PBE predicts that the (11-20) surface of PbSnSTe (R3m) (8.8 Å film) has a calculated bandgap of 0.96 eV.

BLYP predicts that a neutral F interstitial in GeSi3 (R3m) (32-atom cell) has a calculated width of the largest electronic gap close to EF of 0.794 eV and a calculated E_gap (HOMO-LUMO) of 0.000 eV.

PBEsol predicts that the neutral O vacancy (site 1 of 8) in O2Si (P1, #1) (24 atoms/cell) has an average outward displacement of the defect's nearest neighbors of -0.161 Å and a greatest distance moved by any host atom of 0.311 Å.

LDA predicts that a Bi2MgTiZr2(100) slab (Immm, #71) (film thickness 6.3 Å) (remark: doubtful: the cell's symmetry or starting geometry may have kept it from a lower structure) has a work function of 3.65 eV.

optB88-vdW gives a neutral Te interstitial in 2H-MoTe2 (P63/mmc) (24-atom cell, Te-rich) (remark: doubtful: it includes the strain energy of another functional's geometry) a ΔEf of 2.91 eV.

PBEsol predicts that the (111) surface of NaPb3 (Pm-3m) (11.2 Å film) (remark: doubtful) has an electronic density of states near the Fermi level (within about 0.2 eV) of 0.535 states/eV per atom.

r2SCAN gives Ge4Te3Se (R3m) a mh* (harmonic average over directions) of 0.137 m₀, a Voigt–Reuss–Hill shear modulus of 23.09 GPa, an aggregate Young's modulus Y (VRH) of 56.23 GPa, a C11 of 89.80 GPa, a C12 of 22.21 GPa and a C13 of 21.28 GPa.

r2SCAN predicts that S4SnTi (Imma, #74) (remark: doubtful: it includes the strain energy of another functional's geometry) has a formation energy of -0.95 eV atom⁻¹.